Simulation summary

With LDA, we obtain for Ru2PtNi [P-6m2] a density of states within about 0.2 eV of the Fermi level of 1.203 states/eV per atom.
With RPBE, we obtain for a two-dimensional crystal of SnTe (uniaxial strain of +0.75% in the sheet plane, transverse to the shortest primitive vector) (remark: doubtful: the k-points may have missed a band edge, or a crossing of bands) an ionization potential of 3.80 eV.
With SevenNet-0 (machine-learned potential), we obtain for BaSrAl8 [Cmmm] (-0.8% uniaxial strain along [100]) an energy relative to the unstrained cell of 0.114 meV/atom and a uniaxial stress, positive in tension of -0.203 GPa.
Calculations on TlNbC2 [P63mc] with PBEsol (remark: doubtful: the gap is so narrow that the bands may be inverted) yield a hole mass (harmonic mean over directions) of 0.679 m_e.
Calculations on Cs2TiCl3Br3 [R3m] (3 GPa) with HSE06 yield a theoretical band gap of 2.60 eV.
Calculations on a sheet of SrSnSe2Te with r2SCAN yield a density of states within about 0.2 eV of the Fermi level of 1.010 states/eV per atom.
With r2SCAN, we obtain for FeMn2Ni [P4/mmm] (remark: not the ground state) a density of states within about 0.2 eV of the Fermi level of 0.816 states/eV per atom, a mean Fermi velocity of 3.195 10⁵ m/s, a spin polarisation near the Fermi level of 9.71 % and a largest spin moment on one atom of 3.262 μB.
With PBEsol, we obtain for PbSiGe2 [P-4m2] ((001)-plane biaxial strain: +0.5%) a volume of 26.0 Å³/atom.
Calculations on TiRu3Al6 [Amm2] (+2% biaxial strain in the (010) plane, other dimensions held) with r2SCAN yield a mean distance to the nearest neighbour of 2.586 Å, a shortest distance from Ti to its first shell of neighbours of 2.678 Å and a longest distance from Ti to its first shell of neighbours of 3.196 Å.
With r2SCAN, we obtain for hcp Au (initially HCP) a density of states within about 0.2 eV of the Fermi level of 0.277 states/eV per atom and a mean Fermi velocity of 13.99 10⁵ m/s.
With PBE, we obtain for LiVCl4 [I4_1md] (remark: doubtful: it includes the strain energy of another functional's geometry) a formation energy of -1.41 eV/atom.
Calculations on ordered Ca0.5Sr0.5HfO3 [Amm2] with MACE-MPA-0 (machine-learned potential) yield a volume of 14.2 Å³/atom.
With PBEsol, we obtain for a two-dimensional crystal of CuO (uniaxial strain of -1.2% in the sheet plane, transverse to the shortest primitive vector) a mean distance to the nearest neighbour of 1.916 Å, a height between the outermost atoms of 0.527 Å, a shortest distance from Cu to its first shell of neighbours of 1.916 Å, a longest distance from Cu to its first shell of neighbours of 1.941 Å and a transverse strain in the plane of 0.711 %.
Calculations on SiO2 [Ima2] ((100)-plane biaxial strain: +2.25%) with PBEsol yield a longest distance from O to its first shell of neighbours of 1.622 Å and a strain normal to the (100) plane of -2.263 %.
Calculations on Co3Pd2Ni2 [R3m] with PET-OMat-S (machine-learned potential) yield a shear modulus (Hill average) of 81.40 GPa, a Young's modulus (Hill average) of 213.2 GPa, an elastic constant C11 of 322.8 GPa, an elastic constant C12 of 133.6 GPa, an elastic constant C13 of 107.7 GPa and an elastic constant C33 of 333.0 GPa.
Calculations on ordered SnZr0.5Ti0.5O3 [Amm2] with PBE yield a volume of 14.2 Å³/atom.